Computed values

When the reaction Hf(PEt3)2* + 4 F* → Hf vacancy + HfF4(PEt3)2(g) at a top Hf atom (originally bonded to 6 F; already out on the surface, 6.3 Å from its lattice site) on fluorinated monoclinic HfO2(-111), with 18.3 F per nm² (in a rebuilt form of the surface, 1.31 nm² cell) is calculated with HSE06-D3(BJ)//r²SCAN+rVV10 (remark: not checked against measurements; crowded by its periodic images; the surface has many rebuilt forms, and lower ones may exist; the surface is metastable, as it has a lower form), the desorption energy of the etch product is 4.35 eV.
We ran RPBE on diffusion of the interstitial C in bulk RhAl (remark: the same calculation in r2SCAN missed its lab check) and found that its migration barrier is 0.47 eV.